Calculations on the etch step (*As)2(*AsBr)InBr → the surface without it + InBr(g) (InBr leaving; once the site has reacted with 1 Br2) on bare In0.5Ga0.5As(110) (1.46 nm² cell) with r²SCAN+rVV10 (remark: it's only for a move to another site; the alloy is an ordered stand-in; the saddle may be that of another motion) yield a zero-point-energy contribution to the activation barrier of -0.04 eV.
Calculations on the ligand transfer F* + GeCl4 → Cl* + GeFCl3, which hands Cl to a top Si atom (originally bonded to 3 N and 1 F) on F/NH-terminated β-Si$_{3}$N$_{4}$(0001) (6.0 F/nm², 6.0 NH/nm²) (lateral cell area of 1.50 nm²) with r²SCAN+rVV10 yield a zero-point correction to the activation barrier from the adsorbed state of -0.02 eV, a ZPVE correction to the saddle-point energy relative to isolated reactants of -0.01 eV, a change in zero-point energy on adsorption, before reaction of 0.01 eV and a difference in zero-point vibrational energy between the separated products and the separated reactants of -0.01 eV.
With r²SCAN+rVV10, we obtain for the etch step (*Si)2(*SiF)SiF + NF3(g) → (*Si)(*SiF)SiF2 + *Si(NF2) (NF3 breaking the Si-Si back bond) on fluorine-passivated Si(100)-2×1 surface with one fluorine atom on each dimer atom (periodic slab with a lateral area of 1.18 nm²) (remark: other bonds change too) a ZPE correction to the activation energy from the adsorbed state of -0.05 eV, a ΔE$_{ZPE}$ of the transition state vs. separated reactants of -0.03 eV and a ZPE correction to the reaction energy (separated reactants → product) of 0.02 eV.
With r²SCAN+rVV10, we obtain for the reaction O-H* + Hf(NMe2)4 → O-Hf(NMe2)3* + HNMe2 (first ligand exchange) on monoclinic HfO$_{2}$($\bar{1}$11) hydroxylated to 2.3 terminal OH/nm² and 2.3 bridging OH/nm², with 2.3 H$_{2}$O/nm² (periodic cell with a 1.31 nm² cross section) a zero-point energy correction to the activation barrier from the adsorbed state of -0.01 eV, a change in zero-point energy from the separated reactants to the transition state of -0.02 eV and a vibrational zero-point energy of the separated products relative to the separated reactants of 0.00 eV.
Calculations on the reaction Si-O-H* + Ti(OMe)4 → Si-O-Ti(OMe)3* + MeOH (next cycle's ligand exchange; following O-H* + SiCl4 → O-SiCl3* + HCl and then O-SiCl3* + H2O → O-SiCl2(OH)* + HCl and then O-SiCl2(OH)* + H2O → O-SiCl(OH)2* + HCl and then O-SiCl(OH)2* + H2O → O-Si(OH)3* + HCl; the grafted Si is bonded to one O of the surface) on α-cristobalite SiO2(101) with 4.9 single silanols per nm² (1.63 nm² cell) with r²SCAN+rVV10 yield a zero-point energy correction to the activation barrier from the adsorbed state of -0.11 eV, a change in zero-point energy from the separated reactants to the transition state of -0.08 eV, a ΔZPE_ads (pre-reaction state) of 0.02 eV and a vibrational zero-point energy of the separated products relative to the separated reactants of -0.03 eV.
Calculations on the reaction AlCl3(g) → AlCl2* + Cl* (dissociative adsorption; AlCl2 goes to the In atom and Cl to the N atom) at two bonded surface atoms (bare In and bare N) on clean (11$\bar{2}$0) face of InN (1.40 nm² slab cell) with r²SCAN+rVV10 yield a zero-point energy correction to the activation energy from the adsorbed state of -0.08 eV, a ΔE$_{ZPE}$ of the TS with respect to the separated reactants of -0.03 eV, a zero-point vibrational contribution to ΔE$_{ads}$ in the pre-reaction state of 0.04 eV and a zero-point energy correction to the reaction energy from the separated reactants to the product of 0.01 eV.
With r²SCAN+rVV10, we obtain for the etch step Cl(g) → Cl (on the site's own Si), with the surface's Ge-Si parted (the first reaction of Cl• near the Si-Si back bond of (*Ge)(*Si)SiCl2; once the site has reacted with 1 Cl2) on Si0.5Ge0.5(100)-(2×1), with one Cl on each dimer atom (1.22 nm² cell) (remark: includes the strain of a crowded layer; its electronic state is in doubt; one random arrangement of the alloy; the etchant has already bound at the start; the saddle may be that of another motion) a zero-point energy correction to the activation barrier, measured from the initial state of the path of -0.02 eV.
With r²SCAN+rVV10, we obtain for the reaction O-H* + (O)2HfCl2* → (O)3HfCl* + HCl (later ligand exchange; following O-H* + HfCl4 → O-HfCl3* + HCl and then O-H* + O-HfCl3* → (O)2HfCl2* + HCl; the grafted Hf is bonded to two O and one OH of the surface) on (0001)-oriented α-Al$_{2}$O$_{3}$ with a hydroxylated surface, 15.3 bridge-bonded OH per nm² (1.37 nm² slab cell) (remark: the saddle may be that of another motion) a ZPE contribution to the activation energy of -0.15 eV.
Calculations on the reaction In(CH3)2* → InCH3* + CH3* (decomposition of an adsorbed fragment; the group's CH3 moves to a surface In atom that is three or more bonds from its site, and its In atom bonds to a surface In atom that is bonded to its site) at two bonded surface atoms (In-CH3 and As-In(CH3)2) on otherwise clean InAs(110) surface (1.57 nm² slab cell) with r²SCAN+rVV10 yield a ZPE contribution to the activation energy of -0.01 eV and a zero-point vibrational energy (ZPVE) correction to the reaction energy of 0.00 eV.
Calculations on the reaction O-H* + Ti(OiPr)4 → O-Ti(OiPr)3* + iPrOH (first ligand exchange) on hydroxylated monoclinic ZrO$_{2}$ ($\bar{1}$11) with terminal OH, bridging OH and H$_{2}$O densities of 2.3, 2.3 and 2.3 nm⁻² respectively (1.33 nm² slab cell) with r²SCAN+rVV10 yield a zero-point energy correction to the activation energy from the adsorbed state of -0.11 eV, a ΔE$_{ZPE}$ of the TS with respect to the separated reactants of -0.08 eV, a zero-point vibrational contribution to ΔE$_{ads}$ in the pre-reaction state of 0.03 eV and a zero-point vibrational contribution to the energy of reaction, from isolated reactants to isolated products of 0.01 eV.
With r²SCAN+rVV10, we obtain for the etch step (*Ge)2GeF2 + HCl(g) → (*Ge)GeClF2 + *GeH (HCl breaking the Ge-Ge back bond; once the site has reacted with 1 F2) on Ge(111) with one F on each top Ge atom (lateral cell area of 1.25 nm²) (remark: an adsorbed atom starts beneath the surface; other bonds change too) a zero-point correction to the activation barrier from the adsorbed state of -0.04 eV, a ZPVE correction to the saddle-point energy relative to isolated reactants of 0.00 eV and a zero-point energy correction to the reaction energy, from separated reactants to product of 0.06 eV.
Calculations on the reaction SiH3CH3(g) → SiH3* + CH3* (dissociative adsorption; SiH3 goes to the Sn atom and CH3 to the Ge atom) at neighbouring atoms of two dimers in one row (bare Ge and bare Sn) on otherwise hydrogen-terminated Ge(001) 2x1 surface (2.56 nm² slab cell) with r²SCAN+rVV10 yield a zero-point energy correction to the activation energy from the adsorbed state of -0.01 eV, a ΔE$_{ZPE}$ of the TS with respect to the separated reactants of 0.01 eV, a zero-point vibrational contribution to ΔE$_{ads}$ in the pre-reaction state of 0.02 eV and a zero-point energy correction to the reaction energy from the separated reactants to the product of 0.02 eV.
Calculations on the reaction O-GaEt2* + O3 → O-GaEt(CH2CH2-OOOH)* (oxidant's insertion; following O-H* + GaEt3 → O-GaEt2* + C2H6; the grafted Ga is bonded to one O and one OH of the surface) on hydroxyl-covered β-Ga$_{2}$O$_{3}$(010) surface bearing 5.8 terminal and 5.8 bridging OH groups nm⁻² (1.37 nm² slab cell) with r²SCAN+rVV10 (remark: an electron probably moves on adsorption; the surface has already gained unpaired spins) yield a zero-point energy correction to the activation energy from the adsorbed state of -0.15 eV and a zero-point vibrational contribution to ΔE$_{ads}$ in the pre-reaction state of 0.05 eV.
Calculations on the ligand transfer Cl* + Zn(C2H5)2 → C2H5* + ZnCl(C2H5), which hands C2H5 to a top Mg atom (originally bonded to 5 Cl) on (10$\bar{1}$4) MgCl$_{2}$ surface (lateral cell area of 1.56 nm²) with r²SCAN+rVV10 (remark: the saddle may be that of another motion) yield a zero-point correction to the activation barrier from the adsorbed state of -0.03 eV and a ZPVE correction to the saddle-point energy relative to isolated reactants of -0.03 eV.
Calculations on the reaction WF4* → WF3* + F* (further dissociation; following WF6 → WF5* + F* and then WF5* → WF4* + F*; the grafted W is bonded to five Co of the surface) on uncovered Co(0001) surface (0.84 nm² slab cell) with r²SCAN+rVV10 yield a ZPE contribution to the activation energy of -0.05 eV and a zero-point vibrational energy (ZPVE) correction to the reaction energy of -0.04 eV.
With r²SCAN+rVV10, we obtain for the reaction O-H* + InCp → O-In* + CpH (first ligand exchange) on hydroxylated rutile-phase SnO$_{2}$(110) bearing 4.7 terminal and 4.7 bridging OH groups per nm² (1.29 nm² slab cell) (remark: sensitive to the slab's thickness) a zero-point energy correction to the activation energy from the adsorbed state of -0.19 eV, a ΔE$_{ZPE}$ of the TS with respect to the separated reactants of -0.16 eV and a zero-point vibrational contribution to the energy of reaction, from isolated reactants to isolated products of -0.03 eV.
With r²SCAN+rVV10, we obtain for the reaction N2H4 → NHNH2* + H* (dissociative adsorption) on bare Ti(0001) (1.19 nm² cell) (remark: may bind too weakly, as it quenches the slab's magnetism in r2SCAN+rVV10; r2SCAN+rVV10's magnetism here may be an artefact) a zero-point energy correction to the activation energy from the adsorbed state of -0.17 eV and a zero-point vibrational contribution to ΔE$_{ads}$ in the pre-reaction state of 0.06 eV.
With r²SCAN+rVV10, we obtain for the reaction SiH3CH3(g) → SiH2CH3* + H* (dissociative adsorption) at the two atoms of one dimer (bare Ge and bare Ge) on clean Ge$_{0.875}$Sn$_{0.125}$(001)-(2×1) surface of a layer commensurate with the germanium lattice (−1.9% in-plane strain) (2.56 nm² slab cell) (remark: one random arrangement of the alloy) a zero-point energy correction to the activation energy from the adsorbed state of -0.04 eV, a ΔE$_{ZPE}$ of the TS with respect to the separated reactants of -0.02 eV, a zero-point vibrational contribution to ΔE$_{ads}$ in the pre-reaction state of 0.02 eV and a zero-point energy correction to the reaction energy from the separated reactants to the product of 0.02 eV.
With r²SCAN+rVV10, we obtain for the reaction N2H4 → NHNH2* + H* (dissociative adsorption) on uncovered Pd(111) surface (1.05 nm² slab cell) (remark: r2SCAN+rVV10's magnetism here may be an artefact) a zero-point energy correction to the activation energy from the adsorbed state of -0.23 eV, a ΔE$_{ZPE}$ of the TS with respect to the separated reactants of -0.16 eV, a zero-point vibrational contribution to ΔE$_{ads}$ in the pre-reaction state of 0.07 eV and a zero-point energy correction to the reaction energy from the separated reactants to the product of -0.10 eV.
With r²SCAN+rVV10, we obtain for the etch step (*NH)(*O)SiF2 + HF(g) → (*NH)SiF3 + *OH (HF breaking the Si-O back bond, with a neighbouring group of the surface as the proton's relay; once the site has reacted with 1 HF) on amorphous Si2N2O with 1.7 NH2, 3.4 OH and 3.4 NH per nm² (at the Si that starts bonded to F at 1.58, F at 1.60, O at 1.62 and N at 1.68 Å, whose 1.62 Å bond breaks, 1.18 nm² cell) (remark: one patch of a glass that a learned potential made; one site of one small amorphous model; the surface is metastable, as it has a lower form) a ZPE correction to the activation energy from the adsorbed state of 0.02 eV, a ΔE$_{ZPE}$ of the transition state vs. separated reactants of 0.08 eV and a vibrational zero-point correction to ΔE$_{ads}$ of the unreacted molecule of 0.06 eV.